DFT results

Compound & System & Method & Remark & Stable charge state across the a-In$_3$GaZn$_2$O$_8$ band gap [e] \\
\hline
interstitial C near the interface of amorphous HfO2 on amorphous In3GaZn2O8 & 0.9 Å into the amorphous In3GaZn2O8 from interface 2, bonded to 3 O at charge +4, bonded to 1 In + 2 O at charge +2 & DFT (r2SCAN) & one site in one model; shallow levels aren't counted; includes a wider rearrangement of the stack; its depth differs with its charge & 4 \\